Q: What does r2SCAN+D3(BJ) give for W3TaS2Se4Te2 [P3m1, #156] (P3m1 chemical order, 8% hetero-pairs)?
A: The electronic density of states near the Fermi level (within about 0.4 eV) is 0.192 states/eV per atom and the total energy minus that of the P3m1 configuration in which 0% of pairs are unlike is -5.534 meV/atom.

Q: What does optB88-vdW give for Sn6H16O4P2 [P-1, #2] (under biaxial strain of +0.75% in the (100) plane)?
A: The hole effective mass m_h* harmonically averaged over directions is 1.418 mₑ.

Task: estimate the r2SCAN+D3(BJ) result for CuOF [C2/m].
Answer: calculated VBM–CBM gap 0.00 eV

Task: estimate the HISS result for Y2TiPd6 [P6/mmm, #191] (in the unit cell of Y2TiCu6).
Answer: calculated VBM–CBM gap 0.00 eV

Q: What does HSEsol give for rutile NiF2?
A: The net magnetization is 0.00 μB/atom.

Q: What does r²SCAN give for Hg2Cd2S3Se [P4/mmm, #123]?
A: The electronic density of states near the Fermi level (within about 0.2 eV) is 0.228 states/eV per atom.

Task: estimate the rigid-ion Morse (force field) result for Zn4SnGeO8 [C2/m, #12].
Answer: atomic volume 10.8 Å^3/atom

Q: What does PBEsol+D3(BJ) give for Cs3Na3P2 [P3m1, #156] (remark: doubtful: it includes the strain energy of another functional's geometry)?
A: The E_form is -0.34 eV per atom.

Task: estimate the LAK result for CoNiW2P4 [P-3m1] (at 1.5 GPa).
Answer: electronic density of states near the Fermi level (within about 0.2 eV) 0.300 states/eV per atom

Q: What does PBEsol give for Li2Lu2Pd2SnSi [R3m]?
A: The B_0 is 103 GPa.

Task: estimate the PBEsol result for ScCo2Ga4 [R-3m].
Answer: elastic stiffness coefficient c33 194.9 GPa, elastic stiffness coefficient c44 45.78 GPa, Voigt-Reuss-Hill Poisson ratio ν_VRH 0.335, longitudinal wave speed c_L in a polycrystal 5.177 km s⁻¹, transverse wave speed c_T in a polycrystalline solid 2.581 km s⁻¹ and Θ_D (elastic) 355.2 K

Q: What does r²SCAN give for LaHgPb [P63mc]?
A: The atomic volume is 29.2 Å^3/atom.

Task: estimate the PBEsol result for NaIn2Cl3 [Immm].
Answer: atomic volume 27.6 Å^3/atom

Q: What does PBEsol+SOC give for Ir2Ni [Cmcm, #63]?
A: The calculated VBM–CBM gap is 0.00 eV.

Q: What does LDA give for W3VS6Se2 [P3m1, #156]?
A: The electronic density of states near the Fermi level (within about 0.4 eV) is 0.191 states/eV per atom, the spin polarization near the Fermi level is -8.99 % and the maximum local spin moment is 0.588 Bohr magnetons.

Q: What does r²SCAN give for IrCo4Ni3 [P3m1, #156]?
A: The a-axis length is 2.544 angstrom, the lattice parameter c is 16.20 angstrom, the mass per unit volume is 11.05 g/cm3 and the average nearest-neighbor distance is 2.471 angstrom.

Task: estimate the PBEsol result for BaW2O6 [P-31m].
Answer: B_0 93 GPa

Task: estimate the PET-OMAD-S (machine-learned potential) result for NaAgBaFeV2O8 [P3m1, #156] (under biaxial strain of -1% in the (0001) plane).
Answer: ΔE vs. the undeformed cell 1.604 meV/atom and average in-plane normal stress (+ tensile, − compressive) -2.043 GPa

Task: estimate the rev-vdW-DF2 result for AgS2TaO7 [Cmcm] (-1.6% biaxial strain in the (100) plane) (remark: doubtful).
Answer: electron effective mass 2.07 mₑ

Task: estimate the r²SCAN result for Zr10CrW [P-1, #2] (under biaxial strain of -1.6% in the (001) plane).
Answer: a-axis length 5.696 angstrom, lattice parameter b 6.677 angstrom, lattice parameter c 7.762 angstrom, mass per unit volume 7.492 g/cm3, average nearest-neighbor distance 2.830 angstrom and shortest bond length from Zr to its first coordination sphere 2.690 angstrom

Task: estimate the HSE06 result for LiSc4Co2 [R-3m, #166] (remark: doubtful: it relaxed to a cell whose proportions differ from the given one's by over 8%).
Answer: B_0 82 GPa

Q: What does PBEsol give for Tl2CoSnTe4 [I-42m, #121]?
A: The E_form is -0.06 eV per atom.

Q: What does PBEsol give for rutile VO2 [P4_2/mnm, #136] (under uniaxial strain of +3% in the [110] direction)?
A: The electronic density of states near the Fermi level (within about 0.2 eV) is 0.539 states/eV per atom, the spin polarization near the Fermi level is 75.72 %, the maximum local spin moment is 1.028 Bohr magnetons, the ΔE vs. the undeformed cell is 11.65 meV/atom and the applied uniaxial stress (σ > 0 for tension) is 12.76 GPa.

Task: estimate the r²SCAN result for Na2HgGeS4 [I-42m, #121].
Answer: electron effective mass 0.24 mₑ

Task: estimate the r²SCAN result for HfV2C2 [R-3m, #166].
Answer: a-axis length 3.051 angstrom, lattice parameter c 21.55 angstrom, mass per unit volume 8.727 g/cm3 and average nearest-neighbor distance 2.087 angstrom

Task: estimate the PBEsol result for Ag2ZnGeTe4 [I-42m] (remark: without LO-TO splitting).
Answer: ω_max(Γ) 226 cm-1

Q: What does SevenNet-0 (machine-learned potential) give for SrMnPb [P4/nmm, #129] (remark: not the ground state)?
A: The Voigt–Reuss–Hill shear modulus is 14.22 GPa, the E_VRH is 36.51 GPa, the elastic stiffness coefficient c11 is 53.34 GPa, the elastic stiffness coefficient c12 is 16.71 GPa, the elastic stiffness coefficient c13 is 20.37 GPa and the elastic stiffness coefficient c33 is 35.53 GPa.

Q: What does HSE06 give for FePd2Ni [P2/m, #10]?
A: The calculated VBM–CBM gap is 0.00 eV.

Task: estimate the r²SCAN result for IrRh3Ni12 [Imm2, #44].
Answer: atomic volume 12.8 Å^3/atom

Task: estimate the MACE-MPA-0 (machine-learned potential) result for Hf2ScN [P63/mmc].
Answer: B_0 120 GPa

Q: What does r²SCAN give for La2SbSe [Imma]?
A: The atomic volume is 31.9 Å^3/atom.

Q: What does LAK give for rock-salt CeN (under biaxial strain of +1% in the (111) plane)?
A: The electronic density of states near the Fermi level (within about 0.2 eV) is 1.270 states/eV per atom, the average Fermi velocity is 2.027 10⁵ m/s, the ΔE vs. the undeformed cell is 2.730 meV/atom and the average in-plane normal stress (+ tensile, − compressive) is 2.679 GPa.